Simulation summary

- the gas-phase reaction CoCl2 + H2 → CoHCl + HCl: ωB97M-V//PBE0-D3(BJ) (remark: not checked against measurements) ΔH_rxn at 298 K 146.1 kJ mol⁻¹, ΔG_rxn at 298 K and 1 bar 138 kJ mol⁻¹, ΔG_rxn at 500 K and 1 bar 131 kJ mol⁻¹, ΔG_rxn at 700 K and 1 bar 125 kJ mol⁻¹
- gas-phase reaction (CH3)2NNH2 → CH3NCH2 + NH3: PBE0-D3(BJ) (remark: not checked against measurements) ΔrH(298 K) -30.5 kJ mol⁻¹, entropy change of the reaction at 298 K and 1 bar 152 J/(mol K)
- gas-phase reaction Al(MeCp) → Al + MeCp: rev-vdW-DF2//PBE0-D3(BJ) (remark: not checked against measurements) ΔrH(298 K) 368.2 kJ mol⁻¹
- the gas-phase reaction PH2(NEtMe) → PH + HNEtMe: ωB97M(2)//PBE0-D3(BJ) (remark: not checked against measurements) ΔH_rxn at 298 K 210.0 kJ mol⁻¹
- gas-phase reaction SiPh(OMe)3 → SiHPh(OMe)2 + HCHO: r2SCAN-D4//PBE0-D3(BJ) (remark: not checked against measurements) ΔH_rxn at 298 K 212.1 kJ mol⁻¹
- gas-phase oxidative addition Ir(MeCp) + HCl → IrH(MeCp)Cl: PBE0-D3(BJ)//ωB97X-D3(BJ) (remark: the same calculation in ωB97M-V missed its lab check on transition metals' reaction enthalpies; strong spin-orbit coupling is left out) ΔrH(298 K) -348.5 kJ mol⁻¹
- gas-phase reaction Co(iPr-amd)2 + H2O → Co(OH)(iPr-amd) + HiPr-amd, iPr-amd: N,N'-diisopropylacetamidinato: r2SCAN-D4//PBE0-D3(BJ) (remark: not checked against measurements) ΔH_rxn at 298 K 63.5 kJ mol⁻¹
- the gas-phase reaction TiCl4 → TiCl3 + Cl: RPBE//PBE0-D3(BJ) ΔrH(298 K) 380.4 kJ mol⁻¹